DFT results

formula & case & method & remark & O 1s BE shift (initial state only) vs. mean O BE of the defect-free film [eV] & initial-state oxygen 1s core-electron binding energy minus that of the same atom without the defect [eV] \\
\hline
a-In–Ga–Zn–O with cation ratio In:Ga:Zn = 5:1:6 & O atom (bonded to 3 In and 1 Ga; 2.99 Å from the defect) at interstitial H (charge -1; as a hydroxyl; nearest metals Zn at 2.6 Å, In at 2.7 Å, Ga at 2.8 Å, In at 2.9 Å and In at 2.9 Å) & r2SCAN & not checked against measurements; a learned potential made the glass; it may ionize in a larger cell; metals trap two of the electrons, and in HSE06 such forms are almost never as stable as charge +1; without the cell's charged background, about 0.2 eV higher per unit of positive charge; with the core hole its sign may differ & 0.42 & 0.07 \\
amorphous In-Ga oxide (In:Ga = 1:2) & O atom (bonded to 1 In and 2 Ga; 3.79 Å from the defect) at an O vacancy with one H 3.4 Å away (charge +1; as H on metal; the missing O was bonded to 1 In and 3 Ga; the metals nearest to the vacant site are Ga at 1.8 Å, Ga at 2.0 Å, Ga at 2.2 Å, In at 2.7 Å and Ga at 3.3 Å) & r2SCAN & not checked against measurements; a learned potential made the glass; without the cell's charged background, about 0.2 eV higher per unit of positive charge; with the core hole its sign may differ & -0.26 & 0.03 \\
amorphous In-Ga-Zn oxide (In:Ga:Zn = 3:1:2) & O atom (bonded to 3 In and 1 Ga; 3.24 Å from the defect) at interstitial H (charge +1; as a hydroxyl; nearest metals Ga at 2.3 Å, In at 2.7 Å, In at 2.7 Å, In at 2.9 Å and In at 2.9 Å) & r2SCAN & not checked against measurements; a learned potential made the glass; includes a lasting rearrangement of the glass; without the cell's charged background, about 0.2 eV higher per unit of positive charge; with the core hole its sign may differ & 0.33 & -0.54 \\
amorphous In-Ga-O with In:Ga = 1:1 & O atom (bonded to 2 In and 1 Ga; 3.18 Å from the defect) at an O vacancy (charge 0; the missing O was bonded to 2 In and 2 Ga; nearest metals In at 2.0 Å, Ga at 2.0 Å, Ga at 2.4 Å, In at 2.9 Å and In at 3.4 Å) & r2SCAN & not checked against measurements; a learned potential made the glass; with the core hole its sign may differ & -0.23 & -0.03 \\
a-In–Ga–Zn–O with cation ratio In:Ga:Zn = 2:1:3 & O atom (bonded to 2 In, 1 Ga and 1 Zn; to 1 In, 1 Ga and 1 Zn without the defect; 3.76 Å from the defect) at interstitial H (charge -1; as a hydroxyl; nearest metals Ga at 2.3 Å, Zn at 2.6 Å, Ga at 2.6 Å, In at 2.8 Å and In at 2.8 Å) & r2SCAN & not checked against measurements; a learned potential made the glass; metals trap two of the electrons, and in HSE06 such forms are almost never as stable as charge +1; includes a lasting rearrangement of the glass; without the cell's charged background, about 0.2 eV higher per unit of positive charge; with the core hole its sign may differ & 0.17 & 0.45 \\
a-In–Ga–Zn–O with cation ratio In:Ga:Zn = 2:1:2 & O atom (bonded to 1 In, 1 Ga and 1 Zn; 3.72 Å from the defect) at an O vacancy holding two H (charge +2; as one H on metal and a hydroxyl; the missing O was bonded to 2 In and 1 Zn; nearest metals In at 1.8 Å, Zn at 2.5 Å, Zn at 2.7 Å, In at 2.8 Å and Zn at 3.2 Å) & r2SCAN & not checked against measurements; a learned potential made the glass; the structure isn't a minimum in HSE06; includes a lasting rearrangement of the glass; without the cell's charged background, about 0.2 eV higher per unit of positive charge; with the core hole its sign may differ & -0.17 & -0.13 \\
a-In–Ga–Zn–O with cation ratio In:Ga:Zn = 1:1:4 & O atom (bonded to 1 In, 1 Ga and 1 Zn; 2.81 Å from the defect) at an O vacancy holding one H (charge +1; as H on metal; the missing O was bonded to 1 In and 3 Zn; nearest metals Zn at 1.8 Å, Zn at 1.8 Å, Zn at 2.0 Å, In at 2.4 Å and Ga at 3.6 Å) & r2SCAN & not checked against measurements; a learned potential made the glass; without the cell's charged background, about 0.2 eV higher per unit of positive charge; with the core hole its sign may differ & -0.30 & 0.15 \\
amorphous Ga-Zn-O with Ga:Zn = 1:5 & O atom (bonded to 1 Ga and 2 Zn; 3.34 Å from the defect) (the higher in shift of 2 such) at interstitial H (charge +1; as a hydroxyl; nearest metals Zn at 2.4 Å, Ga at 2.5 Å, Zn at 2.6 Å, Zn at 2.6 Å and Zn at 2.8 Å) & r2SCAN & not checked against measurements; a learned potential made the glass; includes a lasting rearrangement of the glass; without the cell's charged background, about 0.2 eV higher per unit of positive charge; with the core hole its sign may differ & -0.22 & 0.01 \\